compound; symmetry; functional; estimated energy separation from the Ce³⁺ 5d state to the conduction band minimum [eV]
Sr2BN2F; Pnma; r2SCAN+U, at the ground state's structure; 0.38
Gd3Al5O12; Ia-3d; r2SCAN+U, at the ground state's structure; 0.35
K3GdBr6; P21/c; r2SCAN+U, at the ground state's structure; 0.93
NaY3SiS7; P63; PBEsol, at the ground state's structure; 0.35
KLuO2; R-3m; PBEsol, at the ground state's structure; 0.41
La2SiO3S2; I4/m; PBEsol, at the ground state's structure; 0.44
Li2SrSiO4; I-42m; r2SCAN+U, at the ground state's structure; 1.57
CaAlBO4; Pnma; r2SCAN+U, at the ground state's structure; 1.27
Y2Si3O3N4; P-421m; r2SCAN+U, at the ground state's structure; 0.49
BaSrOI2; C2/m; r2SCAN+U, at the ground state's structure; 0.74
vaterite LuBO3; C2/c; r2SCAN+U, at the ground state's structure; 1.28
Lu2Si3O3N4; P-421m; PBEsol, at the ground state's structure; 0.33